DFT results

When Mo3PtB4 in Pmmm is calculated with SG4, the volume is 10.2 Å³ per atom.
We ran rev-vdW-DF2 on TiMo2S8 in P-3m1 (under 2 GPa pressure) and found that its volume is 21.6 Å³ per atom.
We ran DFT-r2SCAN on CaAgGa6 in P4/mmm (under 5 GPa pressure) and found that its volume is 18.5 Å³ per atom.
When LaOs2Cd2C in P4/mmm is calculated with r2SCAN+SOC, the volume is 18.0 Å³ per atom.